Within hybrid DFT (HSE06), substitutional Ti on the Si sublattice with added H, near the interface of HfO<sub>2</sub>/SiO<sub>2</sub> on Si<sub>0.75</sub>Ge<sub>0.25</sub>(001) with the in-plane lattice constant of Si (interface 1 (upper (001) face of Si<sub>0.75</sub>Ge<sub>0.25</sub> under SiO<sub>2</sub>), 3.2 Å into Si<sub>0.75</sub>Ge<sub>0.25</sub>) (remark: one site in one model; not checked against measurements) is found to have a binding energy (positive if bound) relative to interstitial H 6.6 Å into the Si0.75Ge0.25 (Fermi level at mid-gap of Si0.75Ge0.25) of 1.46 eV and a binding energy (positive if bound) relative to interstitial H 6.6 Å into the Si0.75Ge0.25 (Fermi level at the CBM of Si0.75Ge0.25) of 1.11 eV.